DFT results

When a surface Zn atom (bonded to 4 O; 1.3 Å below the adsorbate-free surface's top heavy atom) beside intact adsorbed H2S on hydroxylated wurtzite ZnO(0001), with 5.6 bridging OH per nm² (coverage 0.92 per nm²) is calculated with r2SCAN ΔSCF on r2SCAN+rVV10 geometries (remark: its lab check passed, but had no case like this; the slab has an unscreened polarization field; the slab's own field lowers the top's lines by roughly 0.2 eV against the substrate's; at best metastable, as a reacted form is lower; a bond of the surface opens), the Zn 2p3/2 binding energy shift relative to the substrate peak is 0.65 eV and the Zn 2p3/2 XPS shift due to initial-state effects, measured from the substrate's own peak is 0.44 eV.